Calculated properties

[HSE06 hybrid DFT] Sc4Se3S in Cmmm: density of states within about 0.4 eV of the Fermi energy = 0.400 states/eV per atom